Calculated properties

La2Zn17 [R-3m], slab: large; RPBE (remark: +0.57 eV on another face); energy of adsorption of H minus that of CO using the Hammer–Hansen–Nørskov revised PBE (RPBE) functional: 0.32 eV
Hf5N4 [#87], (001) face; r²SCAN; workfunction: 2.69 eV